## AgSbSSe (space group R3m)
r2SCAN meta-GGA results
remark: doubtful
mean electron mass: 0.61 m_e

## Sc2InBN4 (space group P2/m)
rev-vdW-DF2 results
mean electron mass: 0.29 m_e

## AlGa2P3 (space group P63mc, No. 186)
RPBE+D3 results
mean electron mass: 0.34 m_e

## Ta3SbO10 (space group Pmm2, No. 25), uniaxially strained by +1.2% along [001]
optB88-vdW results
mean electron mass: 0.62 m_e